Simulation summary

When cubic Ga6Ni7Er4 [Im-3m] is calculated with DFT (PBE), the length of lattice vector a is 8.178 Å.